Simulation summary

crystal; symmetry; system; functional; result
MgGa2Se3Te; P1, #1; uniaxially strained by +1.5% along [010], zero transverse strain; PBEsol; "lowest zone-centre optic mode frequency (negative when imaginary) 65.06 cm^-1; average electronic part of the relative permittivity 7.409; long-wavelength refractive index n_∞ averaged over polarisation directions 2.722"
ordered In0.2Ga0.4Al0.4N; Imm2, #44; -; PBEsol; "lowest zone-centre optic mode frequency (negative when imaginary) 100.1 cm^-1; average electronic part of the relative permittivity 5.876; direction-averaged lattice contribution to the thermal conductivity at 300 K 73.56 W/(m·K); Tr(κ_L)/3 at 300 K with zero isotopic mass variance 77.74 W/(m·K); long-wavelength refractive index n_∞ averaged over polarisation directions 2.424"
VN2S6; R3, #146; ε_biax = +2.25% in the (0001) plane, all other strains zero; rVV10; lowest zone-centre optic mode frequency (negative when imaginary) 111.2 cm^-1
GeO2; P1, #1; -; PBEsol; lowest zone-centre optic mode frequency (negative when imaginary) 22.36 cm^-1